the reaction Ir(MeCp)(cod)* → Ir(MeCp)* + cod* on Ir(211) precovered with 7.7 NH per nm² (1.82 nm² cell, cod: 1,5-cyclooctadiene) was studied in optB88-vdW//rev-vdW-DF2 (remark: the same calculation in rev-vdW-DF2 missed its lab check on clean surfaces' barriers; DFT didn't follow the whole path), where its activation barrier from the adsorbed reactant equals 1.46 eV and its energy of the transition state relative to the gas-phase reactant equals 0.20 eV. Within r²SCAN+rVV10//rev-vdW-DF2, HCOOH* decomposition to HCOO* and H* on the (0001) face of ruthenium carrying 2.5 acetylacetonate groups per square nanometer (1.59 nm² cell, acac: acetylacetonate) (remark: the same calculation in rev-vdW-DF2 missed its lab check on clean surfaces' barriers) is found to have an activation barrier from the adsorbed reactant of 0.47 eV and a reverse activation barrier from the separately adsorbed products of 1.84 eV. Within RPBE//rev-vdW-DF2, the H-transfer step from adsorbed CH3OH to the Rh(100) surface, CH3OH* → CH2OH* + H* is found to have an activation barrier from the adsorbed reactant of 0.72 eV and an energy of the transition state relative to the gas-phase reactant of 0.64 eV. Within optB88-vdW//rev-vdW-DF2, the reaction MoH2Cp2* → MoHCp2* + H* on Mo(110) (remark: the same calculation in rev-vdW-DF2 missed its lab check; an adsorbate's ring lies on the surface, and has nearly left its metal; it probably has a faster way to split) is found to have an activation barrier from the adsorbed reactant of 0.13 eV.